Simulation summary

When polar orthorhombic (Pca21) ZrO2 with In on 6.25% of the cation sites and compensating vacancies on 1.56% of the O sites ((001) film at -2% biaxial strain, one quasi-random Zr30In2O63 cell, single domain, axis 1 the long one and 3 along the polarization as counted from fluorite) is calculated with r²SCAN+rVV10 (remark: not checked against measurements), the C11 is 425 GPa, the C22 is 387 GPa, the C33 is 408 GPa, the C23 is 150 GPa, the C13 is 138 GPa and the C12 is 195 GPa.

When wurtzite Al0.67Sc0.33N with Mg on 8.33% of the cation sites and Si on 8.33% of the cation sites (stress-free, one quasi-random Al24Sc16Si4Mg4N48 cell, single domain) is calculated with GGA-PBEsol (remark: not checked against measurements), the C11 is 282 GPa, the C12 is 143 GPa, the C13 is 129 GPa, the C33 is 166 GPa and the C44 is 93 GPa.

We ran r²SCAN+rVV10 on Zn-doped wurtzite GaN with 12.5% cation substitution and compensating N vacancies on 4.17% of N sites (cell and ions relaxed to zero stress, one Ga<sub>42</sub>Zn<sub>6</sub>N<sub>46</sub> SQS cell, single ferroelectric domain) (remark: not checked against measurements) and found that its C11 is 312 GPa, its C12 is 123 GPa, its C13 is 93 GPa, its C33 is 347 GPa and its C44 is 81 GPa.

We ran r²SCAN+rVV10 on polar orthorhombic (Pca21) HfO2 with Ti on 6.25% of the cation sites ((001) film at -2% biaxial strain, one quasi-random Hf30Ti2O64 cell, single domain, axis 1 the long one and 3 along the polarization as counted from fluorite) (remark: not checked against measurements) and found that its C11 is 478 GPa, its C22 is 425 GPa, its C33 is 437 GPa, its C23 is 155 GPa, its C13 is 143 GPa and its C12 is 204 GPa.